Calculated properties

gas-phase reaction GaMe2(NSi2H6) → GaMe2 + NSi2H6, NSi2H6: disilylamido
functional: a collision-limit estimate on r2SCAN-D4//PBE0-D3(BJ)
remark: not checked against measurements
upper bound on log10(k∞/s⁻¹) at 200 °C: -23.8
upper bound on log10(k∞/s⁻¹) at 300 °C: -16.3
upper bound on log10(k∞/s⁻¹) at 400 °C: -11.0

gas-phase reaction AuF → Au + F
functional: a collision-limit estimate on PBE0-D3(BJ)
remark: not checked against measurements
upper bound on log10(k∞/s⁻¹) at 200 °C: -16.1
upper bound on log10(k∞/s⁻¹) at 300 °C: -10.7
upper bound on log10(k∞/s⁻¹) at 400 °C: -6.8

gas-phase reaction AlMeCl2(NH3) → AlMeCl2 + NH3
functional: a collision-limit estimate on r2SCAN-D4//PBE0-D3(BJ)
remark: not checked against measurements
upper bound on log10(k∞/s⁻¹) at 200 °C: 2.3
upper bound on log10(k∞/s⁻¹) at 300 °C: 4.9
upper bound on log10(k∞/s⁻¹) at 400 °C: 6.7

gas-phase reaction MoCl4(OiPr) → MoCl3(OiPr) + Cl
functional: a collision-limit estimate on ωB97M(2)//PBE0-D3(BJ)
remark: not checked against measurements
upper bound on log10(k∞/s⁻¹) at 200 °C: -9.8
upper bound on log10(k∞/s⁻¹) at 300 °C: -5.1
upper bound on log10(k∞/s⁻¹) at 400 °C: -1.9

gas-phase reaction NbMe5 → NbMe4 + Me
functional: a collision-limit estimate on ωB97M(2)//PBE0-D3(BJ)
remark: not checked against measurements
upper bound on log10(k∞/s⁻¹) at 200 °C: -3.0
upper bound on log10(k∞/s⁻¹) at 300 °C: 0.8
upper bound on log10(k∞/s⁻¹) at 400 °C: 3.5

the gas-phase reaction [Al(vinyl)Cl2]2 → 2 Al(vinyl)Cl2
functional: a collision-limit estimate on ωB97M(2)//PBE0-D3(BJ)
remark: not checked against measurements
upper bound on log10(k∞/s⁻¹) at 200 °C: 6.4
upper bound on log10(k∞/s⁻¹) at 300 °C: 8.7
upper bound on log10(k∞/s⁻¹) at 400 °C: 10.3

gas-phase reaction InCl2(iPr-amd) → InCl2 + iPr-amd, iPr-amd: N,N'-diisopropylacetamidinato
functional: a collision-limit estimate on CCSD(T)//PBE0-D3(BJ)
remark: not checked against measurements
upper bound on log10(k∞/s⁻¹) at 200 °C: -19.7
upper bound on log10(k∞/s⁻¹) at 300 °C: -12.6
upper bound on log10(k∞/s⁻¹) at 400 °C: -7.7

gas-phase reaction BH2F → BHF + H
functional: a collision-limit estimate on PBE0-D3(BJ)
remark: not checked against measurements
upper bound on log10(k∞/s⁻¹) at 200 °C: -29.4
upper bound on log10(k∞/s⁻¹) at 300 °C: -21.3
upper bound on log10(k∞/s⁻¹) at 400 °C: -15.6

gas-phase reaction ZrCl3(OiPr) → ZrCl3 + OiPr
functional: a collision-limit estimate on CCSD(T)//PBE0-D3(BJ)
remark: not checked against measurements
upper bound on log10(k∞/s⁻¹) at 200 °C: -37.2
upper bound on log10(k∞/s⁻¹) at 300 °C: -27.5
upper bound on log10(k∞/s⁻¹) at 400 °C: -20.6

gas-phase reaction Si(nBu)F3 → SiF3 + nBu
functional: a collision-limit estimate on ωB97M(2)//PBE0-D3(BJ)
remark: not checked against measurements
upper bound on log10(k∞/s⁻¹) at 200 °C: -25.8
upper bound on log10(k∞/s⁻¹) at 300 °C: -17.7
upper bound on log10(k∞/s⁻¹) at 400 °C: -12.1

the gas-phase reaction Ru(dmap)3 → Ru(dmap)2 + dmap, dmap: 1-dimethylamino-2-propoxo
functional: a collision-limit estimate on r2SCAN-D4//PBE0-D3(BJ)
remark: not checked against measurements; a ground state's spin is unsure
upper bound on log10(k∞/s⁻¹) at 200 °C: -4.9
upper bound on log10(k∞/s⁻¹) at 300 °C: -0.2
upper bound on log10(k∞/s⁻¹) at 400 °C: 3.2

the gas-phase reaction Ga(guan) → Ga + guan, guan: N,N'-diisopropyl-2-dimethylamidoguanidinato
functional: a collision-limit estimate on ωB97M-V//PBE0-D3(BJ)
remark: not checked against measurements; unsure, as CCSD(T) disagrees
upper bound on log10(k∞/s⁻¹) at 200 °C: -22.4
upper bound on log10(k∞/s⁻¹) at 300 °C: -15.5
upper bound on log10(k∞/s⁻¹) at 400 °C: -10.6

the gas-phase reaction SnH2I2 → SnH2I + I
functional: a collision-limit estimate on PBE0-D3(BJ)
remark: not checked against measurements
upper bound on log10(k∞/s⁻¹) at 200 °C: -11.5
upper bound on log10(k∞/s⁻¹) at 300 °C: -6.5
upper bound on log10(k∞/s⁻¹) at 400 °C: -3.1

gas-phase reaction Hf(SiH3)(OMe)3 → Hf(SiH3)(OMe)2 + OMe
functional: a collision-limit estimate on ωB97M-V//PBE0-D3(BJ)
remark: not checked against measurements
upper bound on log10(k∞/s⁻¹) at 200 °C: -37.5
upper bound on log10(k∞/s⁻¹) at 300 °C: -27.5
upper bound on log10(k∞/s⁻¹) at 400 °C: -20.4

gas-phase reaction AsCl2(SH) → AsCl2 + SH
functional: a collision-limit estimate on ωB97M(2)//PBE0-D3(BJ)
remark: not checked against measurements
upper bound on log10(k∞/s⁻¹) at 200 °C: -9.9
upper bound on log10(k∞/s⁻¹) at 300 °C: -5.2
upper bound on log10(k∞/s⁻¹) at 400 °C: -1.9

gas-phase reaction GeH3I → GeH2I + H
functional: a collision-limit estimate on ωB97M(2)//PBE0-D3(BJ)
remark: not checked against measurements
upper bound on log10(k∞/s⁻¹) at 200 °C: -20.6
upper bound on log10(k∞/s⁻¹) at 300 °C: -14.0
upper bound on log10(k∞/s⁻¹) at 400 °C: -9.4

the gas-phase reaction [InCl2(NEt2)]2 → 2 InCl2(NEt2)
functional: a collision-limit estimate on ωB97M(2)//PBE0-D3(BJ)
remark: not checked against measurements
upper bound on log10(k∞/s⁻¹) at 200 °C: -6.7
upper bound on log10(k∞/s⁻¹) at 300 °C: -1.8
upper bound on log10(k∞/s⁻¹) at 400 °C: 1.7

the gas-phase reaction AlMe2(NH2) → AlMe(NH2) + Me
functional: a collision-limit estimate on ωB97M(2)//PBE0-D3(BJ)
remark: not checked against measurements
upper bound on log10(k∞/s⁻¹) at 200 °C: -20.7
upper bound on log10(k∞/s⁻¹) at 300 °C: -13.9
upper bound on log10(k∞/s⁻¹) at 400 °C: -9.1

gas-phase reaction [HfF4]2 → 2 HfF4
functional: a collision-limit estimate on ωB97M(2)//PBE0-D3(BJ)
remark: not checked against measurements
upper bound on log10(k∞/s⁻¹) at 200 °C: 5.9
upper bound on log10(k∞/s⁻¹) at 300 °C: 8.0
upper bound on log10(k∞/s⁻¹) at 400 °C: 9.4

gas-phase reaction Sn(OMe)2 → Sn(OMe) + OMe
functional: a collision-limit estimate on r2SCAN-D4//PBE0-D3(BJ)
remark: not checked against measurements
upper bound on log10(k∞/s⁻¹) at 200 °C: -17.5
upper bound on log10(k∞/s⁻¹) at 300 °C: -11.3
upper bound on log10(k∞/s⁻¹) at 400 °C: -6.9

gas-phase reaction SnH2Et2 → SnHEt2 + H
functional: a collision-limit estimate on r2SCAN-D4//PBE0-D3(BJ)
remark: not checked against measurements
upper bound on log10(k∞/s⁻¹) at 200 °C: -16.6
upper bound on log10(k∞/s⁻¹) at 300 °C: -10.8
upper bound on log10(k∞/s⁻¹) at 400 °C: -6.6

the gas-phase reaction TiCl3(NSi2H6) → TiCl3 + NSi2H6, NSi2H6: disilylamido
functional: a collision-limit estimate on ωB97M-V//PBE0-D3(BJ)
remark: not checked against measurements; unsure, as CCSD(T) disagrees
upper bound on log10(k∞/s⁻¹) at 200 °C: -18.3
upper bound on log10(k∞/s⁻¹) at 300 °C: -11.7
upper bound on log10(k∞/s⁻¹) at 400 °C: -7.1

gas-phase reaction HfCl4(OH2) → HfCl4 + H2O
functional: a collision-limit estimate on ωB97M(2)//PBE0-D3(BJ)
remark: not checked against measurements
upper bound on log10(k∞/s⁻¹) at 200 °C: 9.4
upper bound on log10(k∞/s⁻¹) at 300 °C: 10.5
upper bound on log10(k∞/s⁻¹) at 400 °C: 11.3

gas-phase reaction Ir(MeCp)(cod) → Ir(MeCp) + cod, cod: 1,5-cyclooctadiene
functional: a collision-limit estimate on r2SCAN-D4//PBE0-D3(BJ)
remark: not checked against measurements
upper bound on log10(k∞/s⁻¹) at 200 °C: -32.7
upper bound on log10(k∞/s⁻¹) at 300 °C: -23.2
upper bound on log10(k∞/s⁻¹) at 400 °C: -16.6

gas-phase reaction Al(SiMe3)3 → Al(SiMe3)2 + SiMe3
functional: a collision-limit estimate on r2SCAN-D4//PBE0-D3(BJ)
remark: not checked against measurements
upper bound on log10(k∞/s⁻¹) at 200 °C: -8.8
upper bound on log10(k∞/s⁻¹) at 300 °C: -3.9
upper bound on log10(k∞/s⁻¹) at 400 °C: -0.5

gas-phase reaction ZnCl(NEt2) → Zn(NEt2) + Cl
functional: a collision-limit estimate on CCSD(T)//PBE0-D3(BJ)
remark: not checked against measurements
upper bound on log10(k∞/s⁻¹) at 200 °C: -33.2
upper bound on log10(k∞/s⁻¹) at 300 °C: -24.4
upper bound on log10(k∞/s⁻¹) at 400 °C: -18.2

the gas-phase reaction Ni(CO)3 → Ni(CO)2 + CO
functional: a collision-limit estimate on CCSD(T)//PBE0-D3(BJ)
remark: not checked against measurements
upper bound on log10(k∞/s⁻¹) at 200 °C: 2.4
upper bound on log10(k∞/s⁻¹) at 300 °C: 5.1
upper bound on log10(k∞/s⁻¹) at 400 °C: 7.0

gas-phase reaction Sn(dmae)2 → Sn(dmae) + dmae, dmae: 2-dimethylaminoethoxo
functional: a collision-limit estimate on r2SCAN-D4//PBE0-D3(BJ)
remark: not checked against measurements
upper bound on log10(k∞/s⁻¹) at 200 °C: -17.5
upper bound on log10(k∞/s⁻¹) at 300 °C: -10.7
upper bound on log10(k∞/s⁻¹) at 400 °C: -5.9

gas-phase reaction B(allyl)Me2 → BMe2 + allyl
functional: a collision-limit estimate on CCSD(T)//PBE0-D3(BJ)
remark: not checked against measurements; the program warned about an electronic state
upper bound on log10(k∞/s⁻¹) at 200 °C: -21.4
upper bound on log10(k∞/s⁻¹) at 300 °C: -14.3
upper bound on log10(k∞/s⁻¹) at 400 °C: -9.4

gas-phase reaction SiCpCl3 → SiCpCl2 + Cl
functional: a collision-limit estimate on ωB97M-V//PBE0-D3(BJ)
remark: not checked against measurements
upper bound on log10(k∞/s⁻¹) at 200 °C: -34.7
upper bound on log10(k∞/s⁻¹) at 300 °C: -25.6
upper bound on log10(k∞/s⁻¹) at 400 °C: -19.3

the gas-phase reaction Rh(iPr-amd)3 → Rh(iPr-amd)2 + iPr-amd, iPr-amd: N,N'-diisopropylacetamidinato
functional: a collision-limit estimate on PBE0-D3(BJ)
remark: not checked against measurements
upper bound on log10(k∞/s⁻¹) at 200 °C: -4.9
upper bound on log10(k∞/s⁻¹) at 300 °C: 0.1
upper bound on log10(k∞/s⁻¹) at 400 °C: 3.5

gas-phase reaction [Al(SiH3)3]2 → 2 Al(SiH3)3
functional: a collision-limit estimate on ωB97M(2)//PBE0-D3(BJ)
remark: not checked against measurements; at the collision or kT/h limit
upper bound on log10(k∞/s⁻¹) at 400 °C: 13.1